First-principles data

Calculations on polar orthorhombic (Pca21) ZrO2 with Sr on 3.12% of the cation sites and compensating vacancies on 1.56% of the O sites ((111) film at +1% biaxial strain, one quasi-random Zr31SrO63 cell, single domain, axis 1 the long one and 3 along the polarization as counted from fluorite) with DFT-LDA (remark: not checked against measurements) yield a stiffness coefficient C44 of 80 GPa, a stiffness coefficient C55 of 78 GPa and a stiffness coefficient C66 of 109 GPa.
With r²SCAN, we obtain for Ba-substituted polar orthorhombic ZrO2 with Ba on 6.25% of cation sites and 3.12% of the O sites vacant to compensate it ((111) layer strained biaxially by 0%, random alloy modelled by a single Zr30Ba2O62 SQS, no domain walls, long axis as 1 and polarization direction as 3, fluorite taken as the nonpolar reference) (remark: not checked against measurements) a stiffness coefficient C44 of 80 GPa, a stiffness coefficient C55 of 68 GPa and a stiffness coefficient C66 of 91 GPa.
With DFT-LDA, we obtain for Al-substituted polar orthorhombic HfO2 with Al on 6.25% of cation sites and 1.56% of the O sites vacant to compensate it (zero external stress, one Hf30Al2O63 SQS supercell, one domain, index 1 for the long axis and 3 for the polar axis, pointing along P relative to fluorite) (remark: not checked against measurements) a stiffness coefficient C44 of 75 GPa, a stiffness coefficient C55 of 72 GPa and a stiffness coefficient C66 of 113 GPa.
Calculations on Er-substituted polar orthorhombic ZrO2 with Er on 6.25% of cation sites and 1.56% of the O sites vacant to compensate it ((111) layer strained biaxially by 0%, random alloy modelled by a single Zr30Er2O63 SQS, no domain walls, long axis as 1 and polarization direction as 3, fluorite taken as the nonpolar reference) with DFT-LDA (remark: not checked against measurements) yield a stiffness coefficient C44 of 80 GPa, a stiffness coefficient C55 of 80 GPa and a stiffness coefficient C66 of 115 GPa.
With r2SCAN+rVV10, we obtain for Pca21-phase ZrO2 doped with 3.12% Gd and 3.12% Sc (cation-site basis) and containing 1.56% compensating O vacancies (O-site basis) (zero external stress, one Zr30GdScO63 SQS supercell, one domain, index 1 for the long axis and 3 for the polar axis, pointing along P relative to fluorite) (remark: not checked against measurements) a stiffness coefficient C44 of 81 GPa, a stiffness coefficient C55 of 80 GPa and a stiffness coefficient C66 of 113 GPa.
Calculations on Pca21-phase HfO2 doped with 6.25% Al and 3.12% Ti (cation-site basis) and containing 1.56% compensating O vacancies (O-site basis) (zero external stress, one Hf29Al2TiO63 SQS supercell, one domain, index 1 for the long axis and 3 for the polar axis, pointing along P relative to fluorite) with DFT-LDA (remark: not checked against measurements) yield a stiffness coefficient C44 of 76 GPa, a stiffness coefficient C55 of 73 GPa and a stiffness coefficient C66 of 111 GPa.
With HSE, we obtain for lanthanum-substituted HfO2 in the polar oIII phase (Pca2_1, 12.5 cat.% dopant aggregated on neighboring cation sites, compensated by V_O on 3.12% of the O sublattice) (at zero stress, Hf28La4O62 supercell without domain walls, tensor axes: 1 long axis, 3 along P (P = 0 in fluorite)) (remark: not checked against measurements; the polar phase is strongly distorted) a stiffness coefficient C44 of 66 GPa, a stiffness coefficient C55 of 59 GPa and a stiffness coefficient C66 of 96 GPa.
With r2SCAN+rVV10, we obtain for La- and F-doped o-HfO2 (Pca2₁), La on 6.25% of cation sites and F on 3.12% of anion sites (zero external stress, one Hf30La2O62F2 SQS supercell, one domain, index 1 for the long axis and 3 for the polar axis, pointing along P relative to fluorite) (remark: not checked against measurements) a stiffness coefficient C44 of 91 GPa, a stiffness coefficient C55 of 86 GPa and a stiffness coefficient C66 of 124 GPa.
With DFT-LDA, we obtain for ZrO2 (polar orthorhombic, No. 29) doped with Lu and Ta on 12.5% and 12.5% of the cation sites respectively (zero external stress, one Zr24Lu4Ta4O64 SQS supercell, one domain, index 1 for the long axis and 3 for the polar axis, pointing along P relative to fluorite) (remark: not checked against measurements) a stiffness coefficient C44 of 85 GPa, a stiffness coefficient C55 of 91 GPa and a stiffness coefficient C66 of 129 GPa.
With DFT-LDA, we obtain for polar orthorhombic (Pca21) ZrO2 with Ca on 3.12% of the cation sites and compensating vacancies on 1.56% of the O sites ((111) film at +2% biaxial strain, one quasi-random Zr31CaO63 cell, single domain, axis 1 the long one and 3 along the polarization as counted from fluorite) (remark: not checked against measurements) a stiffness coefficient C44 of 68 GPa, a stiffness coefficient C55 of 64 GPa and a stiffness coefficient C66 of 94 GPa.
Calculations on Bi-substituted polar orthorhombic Hf0.5Zr0.5O2 with Bi on 12.5% of cation sites and 3.12% of the O sites vacant to compensate it (zero external stress, one Hf14Zr14Bi4O62 SQS supercell, one domain, index 1 for the long axis and 3 for the polar axis, pointing along P relative to fluorite) with DFT-LDA (remark: not checked against measurements) yield a stiffness coefficient C44 of 78 GPa, a stiffness coefficient C55 of 61 GPa and a stiffness coefficient C66 of 103 GPa.
Calculations on In-substituted polar orthorhombic ZrO2 with In on 6.25% of cation sites and 1.56% of the O sites vacant to compensate it ((001) layer strained biaxially by +2%, random alloy modelled by a single Zr30In2O63 SQS, no domain walls, long axis as 1 and polarization direction as 3, fluorite taken as the nonpolar reference) with DFT-LDA (remark: not checked against measurements) yield a stiffness coefficient C44 of 77 GPa, a stiffness coefficient C55 of 71 GPa and a stiffness coefficient C66 of 97 GPa.
Calculations on HfO2:Ti (Pca2₁, Ti on 12.5% of cation sites) (zero external stress, one Hf28Ti4O64 SQS supercell, one domain, index 1 for the long axis and 3 for the polar axis, pointing along P relative to fluorite) with r2SCAN+rVV10 (remark: not checked against measurements) yield a stiffness coefficient C44 of 92 GPa, a stiffness coefficient C55 of 87 GPa and a stiffness coefficient C66 of 133 GPa.
Calculations on Gd-substituted polar orthorhombic ZrO2 with Gd on 6.25% of cation sites and 1.56% of the O sites vacant to compensate it ((001) layer strained biaxially by -1%, random alloy modelled by a single Zr30Gd2O63 SQS, no domain walls, long axis as 1 and polarization direction as 3, fluorite taken as the nonpolar reference) with r²SCAN (remark: not checked against measurements) yield a stiffness coefficient C44 of 74 GPa, a stiffness coefficient C55 of 77 GPa and a stiffness coefficient C66 of 115 GPa.
Calculations on Y-substituted polar orthorhombic ZrO2 with Y on 12.5% of cation sites and 3.12% of the O sites vacant to compensate it (zero external stress, one Zr28Y4O62 SQS supercell, one domain, index 1 for the long axis and 3 for the polar axis, pointing along P relative to fluorite) with HSE (remark: not checked against measurements; a more distorted form of the stress-free polar phase is lower) yield a stiffness coefficient C44 of 73 GPa, a stiffness coefficient C55 of 64 GPa and a stiffness coefficient C66 of 97 GPa.
With r2SCAN+rVV10, we obtain for Sr-substituted polar orthorhombic Hf0.5Zr0.5O2 with Sr on 3.12% of cation sites and 1.56% of the O sites vacant to compensate it ((111) layer strained biaxially by -3%, random alloy modelled by a single Zr16Hf15SrO63 SQS, no domain walls, long axis as 1 and polarization direction as 3, fluorite taken as the nonpolar reference) (remark: not checked against measurements) a stiffness coefficient C44 of 92 GPa, a stiffness coefficient C55 of 97 GPa and a stiffness coefficient C66 of 129 GPa.
Calculations on o-HfO2 (Pca2₁, polar) ((001) film with εxx = εyy = +1% in the film plane, monodomain, index 1 for the long axis, index 3 for the polarization direction relative to fluorite) with r2SCAN+rVV10 (remark: not checked against measurements) yield a stiffness coefficient C44 of 97 GPa, a stiffness coefficient C55 of 92 GPa and a stiffness coefficient C66 of 132 GPa.
With HSE, we obtain for Ca-substituted polar orthorhombic ZrO2 with Ca on 3.12% of cation sites, having compensating vacancies on 1.56% and uncompensated vacancies on 3.12% of its O sites (zero external stress, one Zr31CaO61 SQS supercell, one domain, index 1 for the long axis and 3 for the polar axis, pointing along P relative to fluorite) (remark: not checked against measurements) a stiffness coefficient C44 of 81 GPa, a stiffness coefficient C55 of 70 GPa and a stiffness coefficient C66 of 104 GPa.
With r2SCAN+rVV10, we obtain for La-substituted polar orthorhombic Hf0.5Zr0.5O2 with La on 6.25% of cation sites and 1.56% of the O sites vacant to compensate it ((111) layer strained biaxially by 0%, random alloy modelled by a single Hf15Zr15La2O63 SQS, no domain walls, long axis as 1 and polarization direction as 3, fluorite taken as the nonpolar reference) (remark: not checked against measurements) a stiffness coefficient C44 of 87 GPa, a stiffness coefficient C55 of 81 GPa and a stiffness coefficient C66 of 114 GPa.
Calculations on polar orthorhombic (Pca21) Hf0.5Zr0.5O2 with Ga on 6.25% of the cation sites and compensating vacancies on 1.56% of the O sites ((001) film at +1% biaxial strain, one quasi-random Hf15Zr15Ga2O63 cell, single domain, axis 1 the long one and 3 along the polarization as counted from fluorite) with GGA-PBEsol (remark: not checked against measurements) yield a stiffness coefficient C44 of 70 GPa, a stiffness coefficient C55 of 57 GPa and a stiffness coefficient C66 of 92 GPa.
Calculations on polar orthorhombic (Pca21) Hf0.5Zr0.5O2 with Al on 12.5% of the cation sites and Nb on 12.5% of the cation sites (stress-free, one quasi-random Hf12Zr12Al4Nb4O64 cell, single domain, axis 1 the long one and 3 along the polarization as counted from fluorite) with r²SCAN (remark: not checked against measurements) yield a stiffness coefficient C44 of 73 GPa, a stiffness coefficient C55 of 29 GPa and a stiffness coefficient C66 of 78 GPa.
Calculations on Ca-substituted polar orthorhombic Hf0.5Zr0.5O2 with Ca on 6.25% of cation sites and 3.12% of the O sites vacant to compensate it ((111) layer strained biaxially by 0%, random alloy modelled by a single Hf15Zr15Ca2O62 SQS, no domain walls, long axis as 1 and polarization direction as 3, fluorite taken as the nonpolar reference) with GGA-PBEsol (remark: not checked against measurements) yield a stiffness coefficient C44 of 78 GPa, a stiffness coefficient C55 of 72 GPa and a stiffness coefficient C66 of 102 GPa.
Calculations on Fe-substituted polar orthorhombic HfO2 with Fe on 12.5% of cation sites and 3.12% of the O sites vacant to compensate it (zero external stress, one Hf28Fe4O62 SQS supercell, one domain, index 1 for the long axis and 3 for the polar axis, pointing along P relative to fluorite) with HSE (remark: not checked against measurements) yield a stiffness coefficient C44 of 79 GPa, a stiffness coefficient C55 of 56 GPa and a stiffness coefficient C66 of 91 GPa.
Calculations on HfO2 (polar orthorhombic, No. 29) doped with Y and Ta on 6.25% and 6.25% of the cation sites respectively ((001) layer strained biaxially by +2%, random alloy modelled by a single Hf28Y2Ta2O64 SQS, no domain walls, long axis as 1 and polarization direction as 3, fluorite taken as the nonpolar reference) with GGA-PBEsol (remark: not checked against measurements) yield a stiffness coefficient C44 of 84 GPa, a stiffness coefficient C55 of 68 GPa and a stiffness coefficient C66 of 105 GPa.